[PBE0-D3(BJ) on r2SCAN+rVV10 geometries] hydrogenated a-C containing 36 atom % H (C96H54 supercell), one CO molecule, energetically preferred site in one glass model, centered 2.08 Å from the nearest atom of the unperturbed network, closest approach C–H at 2.25 Å (remark: not checked against measurements; the glass is a bond-switching model; for the intact gas, which may also react with the glass): solution energy (from the free gas, negative if bound) = 0.20 eV
[RPBE on r2SCAN geometries] molybdenum disilicide (MoSi2) (I4/mmm), Pt_Mo, rich limits from the elemental reference phases or the onset of spontaneous vacancy formation, neglecting secondary compound phases (remark: not checked against measurements; may not be converged with the cell's size): solution energy (Mo-rich, Pt from bulk Pt) = 1.94 eV, solution energy (Si-rich, Pt from bulk Pt) = 0.56 eV
[r2SCAN+rVV10] Si32C16O48H32 supercell representing OSG (SiCOH) with one CH2 bridge per three oxygen bridges, one Xe atom, energetically preferred site in one glass model, centered 3.44 Å from the nearest atom of the unperturbed network, closest approach Xe–H at 3.44 Å (remark: not checked against measurements; the glass is a bond-switching model): solution energy (from the free gas, negative if bound) = -0.40 eV, zero-point correction to the solution energy = 0.00 eV
[r2SCAN meta-GGA] nickel monoaluminide (NiAl) (Pm-3m), Br at a vacancy trap on the Ni sublattice, Br with 8 Al and 6 Ni neighbors, including Ni vacancy formation, chemical potentials from gaseous Br2 for Br and the pure element for Ni (remark: not checked against measurements): solution energy (without zero-point energy) = 5.03 eV, solution energy (with zero-point energy) = 5.05 eV
[RPBE on r2SCAN geometries] V2N (P-31m), interstitial Co (remark: not checked against measurements): solution energy (against bulk Co) = 3.23 eV
[rev-vdW-DF2 on r2SCAN+rVV10 geometries] non-crystalline Al3O3N, one He atom, energetically preferred site in one glass model, centered 2.26 Å from the nearest atom of the unperturbed network, closest approach He–O at 2.35 Å (remark: not checked against measurements; a learned potential made the glass): solution energy (from the free gas, negative if bound) = 0.38 eV
[PBE0-D3(BJ) on r2SCAN+rVV10 geometries] H-free a-SiO_xC_y with 9 at.% C (cell composition Si42C10O64), one CO2 molecule, most favorable site in one cell, center to nearest glass atom 2.97 Å before insertion, shortest contact after insertion 2.96 Å for O–O (remark: not checked against measurements; the glass is a bond-switching model; for the intact gas, which may also react with the glass): solution energy (from the free gas, negative if bound) = -0.38 eV
[r2SCAN meta-GGA] interstitial Bi in amorphous Pd78Cu6Si16, relaxation started from the biggest holes in the network, averaged over sites (remark: not checked against measurements; a learned potential made the glass): solution energy (against bulk Bi) = 0.05 eV, solution energy at the easiest hop's saddle (against bulk Bi) = 1.02 eV
[HSE06 on r2SCAN geometries] germanium interstitial in methylated silica glass (SiCOH) with two methyls per three silicon atoms, charge state q = +1, electron chemical potential at midgap, average over the cells' most stable sites (remark: not checked against measurements; the glass is a bond-switching model): solution energy (against a free Ge atom) = -0.63 eV
[PBE0-D3(BJ) on r2SCAN+rVV10 geometries] amorphous hydrogenated silicon carbonitride (a-SiCN:H) containing 21 at.% hydrogen (Si46N32C26H28 model), one HCl molecule, energetically preferred site in one glass model, centered 2.26 Å from the nearest atom of the unperturbed network, closest approach H–C at 1.90 Å (remark: not checked against measurements; the glass is a bond-switching model; for the intact gas, which may also react with the glass): solution energy (from the free gas, negative if bound) = -0.06 eV
[PBEsol on r2SCAN geometries] CuAl2 (I4/mcm), Cr on Cu's site, rich limits set by the pure elements or spontaneous vacancies, ignoring other compounds (remark: not checked against measurements): solution energy (Cu-rich, Cr from bulk Cr) = 1.12 eV, solution energy (Al-rich, Cr from bulk Cr) = 0.60 eV
[PBEsol on r2SCAN geometries] interstitial Cu in amorphous La2Hf2O7, charge state q = +2, electron chemical potential at midgap, average over the cells' most stable sites (remark: not checked against measurements; a learned potential made the glass): solution energy (against bulk Cu) = 1.96 eV, solution energy (against a free Cu atom) = -2.12 eV
[r2SCAN meta-GGA] extra Ga atom in OSG (SiCOH) in which one quarter of the bridges are CH2, charge state q = +2, electron chemical potential at midgap, average over the cells' most stable sites (remark: not checked against measurements; the glass is a bond-switching model): solution energy (against bulk Ga) = 5.27 eV, solution energy (against a free Ga atom) = 2.43 eV
[RPBE on r2SCAN geometries] tungsten disilicide (WSi2) (I4/mmm), Cu_i (remark: not checked against measurements; may not be converged with the cell's size): solution energy (against bulk Cu) = 3.47 eV
[r2SCAN on r2SCAN+rVV10 geometries] a-SiBCN (8 at.% H, Si28B24N54C8H10 supercell), one HF molecule, energetically preferred site in one glass model, centered 2.56 Å from the nearest atom of the unperturbed network, closest approach H–N at 1.70 Å (remark: not checked against measurements; the glass is a bond-switching model; for the intact gas, which may also react with the glass): solution energy (from the free gas, negative if bound) = -0.60 eV
[r2SCAN+rVV10] non-crystalline SiO2, one HCl molecule, energetically preferred site in one glass model, centered 3.31 Å from the nearest atom of the unperturbed network, closest approach H–O at 2.06 Å (remark: not checked against measurements; a learned potential made the glass): solution energy (from the free gas, negative if bound) = -0.46 eV, zero-point correction to the solution energy = 0.04 eV
[r2SCAN meta-GGA] interstitial Zn in amorphous TiN, relaxation started from the biggest holes in the network, averaged over sites (remark: not checked against measurements; a learned potential made the glass): solution energy (against bulk Zn) = 1.37 eV
[rev-vdW-DF2 on r2SCAN+rVV10 geometries] OH-containing amorphous SiO2 (OH/Si molar ratio 1/6, cell composition Si36O75H6), one Xe atom, energetically preferred site in one glass model, centered 2.97 Å from the nearest atom of the unperturbed network, closest approach Xe–O at 3.22 Å (remark: not checked against measurements; the glass is a bond-switching model): solution energy (from the free gas, negative if bound) = 0.00 eV
[r2SCAN meta-GGA] interstitial Ag in amorphous Na2Si2O5, charge state q = -1, electron chemical potential at midgap, average over the cells' most stable sites (remark: not checked against measurements; a learned potential made the glass): solution energy (against bulk Ag) = 3.67 eV, solution energy (against a free Ag atom) = 0.80 eV
[PBEsol on rescaled r2SCAN geometries] ruthenium aluminide (RuAl) (Pm-3m), H at a vacancy trap on the Ru sublattice, H coordination: 1 Ru, incl. E_f(V_Ru) vs. elemental Ru, H source: H2 gas (remark: not checked against measurements): solution energy (without zero-point energy) = 1.44 eV, solution energy (with zero-point energy from r2SCAN) = 1.50 eV
[RPBE on r2SCAN geometries] Al3Sc (Pm-3m), Pd on Al's site (remark: not checked against measurements): solution energy (against bulk Pd and bulk Al) = -1.23 eV
[optB86b-vdW on r2SCAN geometries] Mo2C (Pbcn), Cu on C's site, rich limits set by the pure elements or spontaneous vacancies, ignoring other compounds (remark: not checked against measurements): solution energy (Mo-rich, Cu from bulk Cu) = 4.01 eV, solution energy (C-rich, Cu from bulk Cu) = 4.57 eV
[RPBE on rescaled r2SCAN geometries] iridium (Ir) (Fm-3m), C_i, most favorable site, C 6-fold coordinated to Ir, μ_C referenced to CH4 consumed and H2 formed (remark: the same calculation in r2SCAN missed its lab check on heats of solution): solution energy (without zero-point energy) = 3.91 eV, solution energy (with zero-point energy from r2SCAN) = 3.37 eV
[r2SCAN meta-GGA] TiAl3 (I4/mmm), La on Al's site, the lowest of the inequivalent sites (remark: not checked against measurements): solution energy (against bulk La and bulk Al) = 2.54 eV
[r2SCAN meta-GGA] molybdenum (Mo) (Im-3m), N_i, most favorable position, N 6-fold coordinated by Mo, with respect to N in gaseous N2 (remark: this method missed its lab check on heats of solution): solution energy (without zero-point energy) = 0.58 eV, solution energy (with zero-point energy) = 0.60 eV
[r2SCAN meta-GGA] dititanium nitride (Ti2N) (P42/mnm), Al_Ti (remark: not checked against measurements): solution energy (against bulk Al and bulk Ti) = 1.95 eV
[HSE06 on r2SCAN geometries] interstitial Ru in amorphous Al3O3N, charge state q = +4, electron chemical potential at midgap, average over the cells' most stable sites (remark: not checked against measurements; a learned potential made the glass): solution energy (against a free Ru atom) = 0.37 eV
[RPBE on r2SCAN geometries] tantalum nitride (TaN) (P-6m2), Ti_i (remark: not checked against measurements): solution energy (against bulk Ti) = 10.23 eV
[r2SCAN meta-GGA] nickel monosilicide (NiSi) (Pnma), Zn_i (remark: not checked against measurements; it pushes an atom of Ni off its site): solution energy (against bulk Zn) = 2.33 eV
[r2SCAN+rVV10] organosilicate glass (SiCOH) with CH3/Si = 2/3 (Si27C18O45H54 model), one Cl2 molecule, energetically preferred site in one glass model, centered 1.96 Å from the nearest atom of the unperturbed network, closest approach Cl–H at 2.74 Å (remark: not checked against measurements; the glass is a bond-switching model; for the intact gas, which may also react with the glass): solution energy (from the free gas, negative if bound) = -0.33 eV, zero-point correction to the solution energy = 0.03 eV
[rev-vdW-DF2 on r2SCAN+rVV10 geometries] amorphous SiOCN with 11% H (modelled as Si40O40N18C10H14), one Ar atom, at one cell's lowest site, centred 2.87 Å from the nearest atom of the undisturbed glass, closest contact Ar to H 2.86 Å (remark: not checked against measurements; the glass is a bond-switching model): solution energy (from the free gas, negative if bound) = -0.23 eV
[optB86b-vdW on r2SCAN geometries] TaSi2 (P6222), Au on Si's site, rich limits set by the pure elements or spontaneous vacancies, ignoring other compounds (remark: not checked against measurements): solution energy (Ta-rich, Au from bulk Au) = 0.67 eV, solution energy (Si-rich, Au from bulk Au) = 1.35 eV